rhombohedral Cd1 S1 Se4 Zn4 (R3m) | HSE06 | average volume per atom 23.6 Å^3/atom
Mg5SSe4 (R3m) | optB88-vdW | average volume per atom 25.7 Å^3/atom
InAlS2 (C2/c) | WC | average volume per atom 23.1 Å^3/atom
WCoPt (Imm2) | r2SCAN | average volume per atom 13.6 Å^3/atom
orthorhombic Bi2 Br1 I1 S2 (Pmm2) | rev-vdW-DF2 | average volume per atom 33.9 Å^3/atom
rhombohedral Cd1 Cu4 S4 Se1 (R3m) | PBEsol | average volume per atom 18.6 Å^3/atom
NaRbBi2Te4 (C2) | PBEsol+D3(BJ) | average volume per atom 33.2 Å^3/atom
rhombohedral In2 Te2 Zn3 (R-3m) | SevenNet-0 (machine-learned potential) (remark: doubtful: it relaxed to a cell whose proportions differ from the given one's by over 8%) | average volume per atom 26.2 Å^3/atom
cubic Pd3 Ru1 Si8 (Pm-3m) | r2SCAN | average volume per atom 15.5 Å^3/atom
tetragonal H5 K2 Mn1 (P4/mmm) | PBEsol (remark: not the ground state) | average volume per atom 15.2 Å^3/atom
VW3CN3 (P-6m2) | BEEF-vdW | average volume per atom 10.0 Å^3/atom
trigonal Br1 Cs3 H2 (P-3m1) | r2SCAN+rVV10 | average volume per atom 36.2 Å^3/atom